Simulation summary

wurtzite BeO (P6_3mc), As_i defect, net charge +3 e by GGA-PBEsol → distance from As to O (the nearest O) 1.80 Å, stretching force constant between As and O (the nearest O) 18.6 eV/Å², distance from As to O (the 2nd to 3rd nearest O) 1.85 Å, stretching force constant between As and O (the 2nd to 3rd nearest O) 12.1 eV/Å², distance from As to O (the 4th nearest O) 1.91 Å, stretching force constant between As and O (the 4th nearest O) 6.2 eV/Å²